Calculated properties

| Crystal | Case | Method | Remark | Activation barrier from the adsorbed reactant [eV] |
|---|---|---|---|---|
| the reaction Ru(dmbd)(CO)2* → Ru(CO)2* + dmbd* on Ru(10-11) | dmbd: 2,3-dimethylbutadiene | rev-vdW-DF2 | this method missed its lab check; DFT didn't follow the whole path | 0.71 |